Calculations on La2Cu2AlInGa4 (space group Pmm2) (+0.75% biaxial strain in the (100) plane) with mBEEF (remark: doubtful: the cell isn't fully relaxed) yield a volume of 19.9 Å³/atom. With r2SCAN+rVV10, we obtain for HfSnPt2S8 (space group C2/m) a volume of 20.9 Å³/atom. Experiment gives ZnO (P63mc) a band gap of 3.2 eV (300 K). Calculations on trigonal zinc monoxide (space group P3m1) with HSE06 hybrid DFT yield a theoretical band gap of 2.42 eV. With HSE06 hybrid DFT, we obtain for orthorhombic ZnHgMgSe3 (space group Imm2) a density of 5.564 g/cm³, a mean distance to the nearest neighbour of 2.544 Å, a lattice constant a of 4.194 Å, a lattice constant b of 4.202 Å, a lattice constant c of 17.86 Å and a mean distance from the Se site to its 4 nearest neighbours of 2.575 Å. Calculations on rhombohedral lithium hexafluorogermanate (space group R3) with HSE06 hybrid DFT yield an electron effective mass of 0.81 m_e. With DFT (PBEsol), we obtain for trigonal Al4Cu5Pt (space group P3m1) a lattice constant a of 2.705 Å, a lattice constant c of 21.25 Å, a density of 7.658 g/cm³ and a mean distance to the nearest neighbour of 2.566 Å. With DFT (PBEsol), we obtain for tetragonal Sn4AgPt3Ba2 (space group P-4m2) a formation energy of -0.73 eV/atom. With PET-OMat-S (machine-learned potential), we obtain for tetragonal Ni9GeSb2 (space group P4/mmm) an elastic constant C44 of 82.96 GPa, a Poisson's ratio (Hill average) of 0.320, a longitudinal speed of sound in a polycrystal of 5.349 km/s, a transverse speed of sound in a polycrystal of 2.753 km/s and an elastic Debye temperature of 396.7 K. Calculations on ScMn6Al2Ge4 (space group P-6m2) (spins alternating (10-11) planes) with r2SCAN meta-GGA yield a magnetic moment of 0.00 μB/atom. With PBEsol+DMFT, we obtain for tetragonal manganese aluminum (space group P4/mmm) (-0.75% uniaxial strain along [001]) a theoretical band gap of 0.00 eV. With r2SCAN meta-GGA, we obtain for ZnN6 (space group C2) a theoretical band gap of 3.87 eV. With MACE-MPA-0 (machine-learned potential), we obtain for cubic Cu3CoTa4Nb4Ti4 (space group P-43m) a bulk modulus of 156 GPa. With HSE06 hybrid DFT, we obtain for monoclinic AlCsS2 (space group C2/c) (-2.25% uniaxial strain along [010], other dimensions held) a theoretical smallest direct gap of 4.599 eV, a hole mass (harmonic mean over directions) of 1.938 m_e, an energy relative to the unstrained cell of 1.245 meV/atom and a uniaxial stress, positive in tension of -0.525 GPa. Calculations on MgGa2Te4 (space group Ama2) with DFT (PBEsol) yield a median energy of the optical transitions of 3.641 eV and an energy relative to the I-42m order of 13.84 meV/atom. With mBJ, we obtain for In2AlSb3 (space group Imm2) a theoretical band gap of 0.82 eV. Calculations on trigonal GeAs4S7 (space group P-3m1) with DFT-LDA (remark: doubtful) yield a hole mass (harmonic mean over directions) of 0.624 m_e. With HISS, we obtain for Ta2CrCo (space group P4/mmm) a theoretical band gap of 0.00 eV. Calculations on C3H9ClSi (space group P21/m) (+3% biaxial strain in the (100) plane) with HSE06+D3 yield a theoretical band gap of 7.17 eV. Calculations on trigonal OsMoKO6 (space group P312) (on the lattice of KCrOsO6) with SCAN yield a largest spin moment on one atom of 2.016 μB. With MGGAC, we obtain for C10H12O8 (space group P-1) (at 3 GPa) (remark: doubtful) an electron effective mass of 4.07 m_e. Calculations on Ni2Fe2Co3 (space group R3m) with SevenNet-0 (machine-learned potential) yield a bulk modulus of 175 GPa. With DFT-LDA, we obtain for In5Al2Sb7 (space group I-4m2) (remark: doubtful: it includes the strain energy of another functional's geometry) a formation energy of -0.10 eV/atom. Calculations on tetragonal GaIn2PtZr4 (space group I4/mmm) with GAM (remark: doubtful: it includes the strain energy of another functional's geometry) yield a formation energy of -0.46 eV/atom. With HSE06 hybrid DFT, we obtain for cubic ordered Cs0.25Li0.75TaS3 (space group Im-3) a theoretical smallest direct gap of 0.671 eV and a median energy of the optical transitions of 1.808 eV. Calculations on cubic InPtTi6 (space group Pm-3) (at 1.5 GPa) with DFT (PBEsol) yield a density of states within about 0.2 eV of the Fermi level of 1.199 states/eV per atom. Calculations on triclinic CaGe2O5 with DD-RSH-CAM yield a theoretical smallest direct gap of 6.363 eV. With r2SCAN meta-GGA, we obtain for InGa3Al2N6 (space group R3) (-3% biaxial strain in the (11-20) plane, other dimensions held) an electron effective mass of 0.24 m_e. With PET-OMat-S (machine-learned potential), we obtain for cubic ZnNiSi6N6 (space group Fm-3m) a formation energy of 1.00 eV/atom. With r2SCAN meta-GGA, we obtain for monoclinic SnSc4AsTe2 (space group P2/m) a formation energy of -1.27 eV/atom. With r2SCAN+D3(BJ), we obtain for NbW3S3Se5 (space group P3m1) (+2% biaxial strain in the (0001) plane) a density of states within about 0.4 eV of the Fermi level of 0.234 states/eV per atom, an energy relative to the unstrained cell of 11.86 meV/atom and a mean in-plane stress, positive in tension of 4.759 GPa. Calculations on tetragonal Al2PtRh2IrMn2 (space group I-4) with r2SCAN+rVV10 yield a density of states within about 0.4 eV of the Fermi level of 0.229 states/eV per atom, a spin polarisation near the Fermi level of 55.61 %, a largest spin moment on one atom of 3.897 μB and an energy relative to the P-4m2 order with 100% unlike pairs of 12.94 meV/atom. With HSE06 hybrid DFT, we obtain for tetragonal PdRhLa2B2N2 (space group P-4m2) an elastic constant C33 of 301.3 GPa, an elastic constant C44 of 72.19 GPa, a Poisson's ratio (Hill average) of 0.295, a longitudinal speed of sound in a polycrystal of 5.820 km/s, a transverse speed of sound in a polycrystal of 3.138 km/s and an elastic Debye temperature of 432.1 K.